Computed values

## Mo, Mo-vacancy-assisted migration of Mo-site Zr, path: the lowest for long-range travel
GGA-PBEsol results
remark: this method missed its lab check
migration volume (positive if pressure raises the barrier): -0.1 Å³
slope of the migration barrier with tensile biaxial strain in the (110) plane (minimum over orientations): -42 meV/%
slope of the migration barrier with tensile biaxial strain in the (110) plane (maximum over orientations): 58 meV/%
slope of the migration barrier with tensile strain under uniaxial stress along [100] (minimum over orientations): -4 meV/%
slope of the migration barrier with tensile strain under uniaxial stress along [100] (maximum over orientations): 9 meV/%

## HfO2 in Pca21, F migration by the vacancy mechanism, path: the lowest for long-range travel along one line, on O's site, paired with a vacancy of O, charge +3
r²SCAN results
remark: the pair may not be bound; a rival form or path lies close; not checked against measurements
migration volume (positive if pressure raises the barrier): 1.4 Å³
slope of the migration barrier with tensile biaxial strain in the (001) plane: -15 meV/%
slope of the migration barrier with tensile strain under uniaxial stress along [100]: 20 meV/%